First-principles data

r2SCAN + SOC predicts that Heusler MgNi2In (Fm-3m) (r2SCAN structure) has a product ρλ of resistivity and mean free path (constant mean free path) of 7.65 ×10⁻¹⁶ Ω m².